Simulation summary

tetragonal Ag1 Ca2 Ga7 in P4mm, No. 99
functional: r2SCAN meta-GGA
mean atomic volume: 20 A^3/atom